| crystal | symmetry | theory | volume per atom [Å3/atom] |
|---|---|---|---|
| MgHgCd2S4 | No. 121 | HSE06+D3 | 23.9 |